crystal & symmetry & functional & result & experiment \\
\hline
V$_{2}$S$_{5}$ (vanadium(V) sulfide) & Pmmn & HSE06+D3 & cell volume per atom 25.5 Å³/atom & - \\
SrSnF$_{6}$ & R$\bar{3}$m & DFT (LDA) & harmonic mean of the directional hole effective masses 2.675 m_0 & - \\
VNbO$_{4}$ & P2$_{1}$/m & PET-OMat-S (machine-learned potential) & lowest optical phonon frequency at Γ (imaginary shown as negative) 37.48 cm-1 & - \\
1T-hafnium(IV) sulfide & - & CAM-B3LYP & calculated VBM–CBM gap 4.53 eV & band gap 1.96 eV \\